First-principles data

Ba5Ga2Al3Sn (space group P-6m2, #187), Cd_Ga, 1 in 6 | HSE | density of states within about 0.4 eV of the Fermi energy 0.302 states/eV per atom
Ta2WMoSe8 (space group P1, #1), neutral W_Se (site 5 of 8), 24-atom cell | r²SCAN | density of states within about 0.4 eV of the Fermi energy 0.298 states/eV per atom